Calculated properties

At the optB88-vdW//r²SCAN+rVV10 level, the reaction [C6H5O3P]H* + Ru(EtCp)2 → [C6H5O3P]Ru(EtCp)* + EtCpH (Ru(EtCp)2 = bis(ethylcyclopentadienyl)ruthenium) at a full inhibitor layer of phenylphosphonic acid (bound by PhPO3H2 → PC6H6O3* + ½ H2; 1.9 per nm²) on bare (0001) face of ruthenium (A = 1.57 nm² per cell) (remark: not checked against measurements) shows a reaction energy (from the separated reactants to the adsorbed products) of -0.68 eV and a reaction energy (from the separated reactants to the separated products) of 1.19 eV.
According to ωB97M-V//r²SCAN+rVV10, the reaction HfCl4 → HfCl3* + Cl* at a full inhibitor layer of butyltrihydroxysilane (bound by Si(nBu)(OH)3 + OH* → SiC4H11O3* + H2O; 4.2 per nm²), less one molecule per cell, on amorphous HfO2 with 6.7 OH/nm² (A = 1.19 nm² per cell) (remark: not checked against measurements; one patch of a glass that a learned potential made; the inhibitors move aside, over an unknown barrier; the reference layer relaxed to a lower form; the top may be a constrained point on the way into the layer) has a transition-state energy (relative to the separated reactants) of -1.13 eV and a shift of the transition-state energy by the inhibitor (inhibited less uninhibited surface, each at its best site) of 1.42 eV.
At the transition-state theory on optB88-vdW//r²SCAN+rVV10 level, bis(1-dimethylamino-2-propoxo)copper adsorbed on a full inhibitor layer of (dimethylamino)trimethylsilane (bound by SiMe3(NMe2) + H* → SiC3H9* + C2H7N; 0.7 per nm²) on methylated amorphous SiO2 as a model for SiOCH, with 2.8 Si–CH3 nm⁻² and 1.4 OH nm⁻² (1.45 nm² supercell, gas pressure 10 Pa) (remark: not checked against measurements; one patch of a glass that a learned potential made; the slab may have a lower form; with estimated vibrations) shows a log10 of the equilibrium fractional coverage by the intact molecule, ignoring reactions (250 °C) of -4.4.
At the r²SCAN+rVV10 level, the reaction MoCl5 → MoCl4* + Cl* at a full inhibitor layer of 2,2,6,6-tetramethyl-3,5-heptanedione (enol) (bound by Hthd → C11H19O2* + ½ H2; 1.7 per nm²), less one molecule per cell, on bare TiN(100) (1.78 nm² cell) (remark: its electronic state is in doubt) shows a Bader charge of the reacting Ti atom at the transition state of 1.78 e, a Bader charge of the reacting Mo atom at the transition state of 1.35 e and a Bader charge of the reacting Cl atom at the transition state of -0.69 e.
According to optB88-vdW//r²SCAN+rVV10, the reaction SiH(NMe2)3 → Si(NMe2)3* + H* (SiH(NMe2)3 = tris(dimethylamino)silane) at a full inhibitor layer of butanethiol (bound by BuSH → C4H9S* + ½ H2; 6.1 per nm²) on bare (111) face of copper (A = 1.48 nm² per cell) (remark: not checked against measurements; a structure isn't fully relaxed; a surface atom is drawn up, over an unknown barrier; from a constrained structure, not a true saddle; its electronic state is in doubt) has a transition-state energy (relative to the separated reactants) of 3.07 eV, an activation barrier (from the adsorbed state) of 3.71 eV and a shift of the transition-state energy by the inhibitor (inhibited less uninhibited surface, each at its best site) of 3.70 eV.
At the r²SCAN+rVV10 level, the reaction Mo(NtBu)2(NMe2)2 → Mo(NtBu)(NMe2)2* + NtBu* (Mo(NtBu)2(NMe2)2 = bis(tert-butylimido)bis(dimethylamido)molybdenum) at a full inhibitor layer of butanethiol (bound by BuSH → C4H9S* + ½ H2; 6.1 per nm²) on bare (110) face of tungsten (A = 1.48 nm² per cell) (remark: not checked against measurements; a surface atom is drawn up, over an unknown barrier; the top may be a constrained point on the way into the layer) shows a transition-state energy (relative to the separated reactants) of 9.34 eV and a shift of the transition-state energy by the inhibitor (inhibited less uninhibited surface, each at its best site) of 14.52 eV.